cyclo[C(C(C)(CH$_3$))CHCHC(CH$_3$)CHCH]_ad → cyclo[C(C(C)(CH$_3$))CHCHC(CH$_2$)CHCH]_ad + H_ad on the (0001) surface of Ru
functional: rev-vdW-DF2
remark: this method missed its lab check
activation barrier from the adsorbed reactant: 0.54 eV